First-principles data

According to rev-vdW-DF2, Ir substituting for Co in WCo (P63/mmc) (1 in 18) has a density of states within about 0.4 eV of the Fermi level of 0.931 states/eV per atom. At the PBEsol level, FePd₃Cu(001) (#63) (7.7 Å film) shows a net magnetic moment of 0.83 μB/atom. At the GAM level, SrZn3 (C2/m) shows a density of states within about 0.4 eV of the Fermi level of 0.506 states/eV per atom. At the HLE16 level, Al substituting for Si (AlSi) in Cu₂SiO₃ (#36) (1 in 6) shows a net spin moment of the cell of 1 μB and a largest spin moment on one atom of 0.099 μB. At the HSE06 level, ScFe₂SiC (#63) shows a density of states within about 0.4 eV of the Fermi level of 0.424 states/eV per atom. At the HSE06 level, Ag substituting for Cu (Ag_Cu) in V₂PdCu (#123) (1 in 8) shows a density of states within about 0.4 eV of the Fermi level of 0.626 states/eV per atom. According to PET-OMAD-S (machine-learned potential), a neutral In-on-As antisite (next to 4 In) in In3Al2P3As2 (Imm2) (30-atom cell, from the pure elements) has a formation energy of 2.11 eV. According to PBEsol, a neutral missing vanadium atom (Va_V) in Ta₂VRu₅ (#55) (32-atom cell, from the pure elements) has a formation energy of 3.43 eV.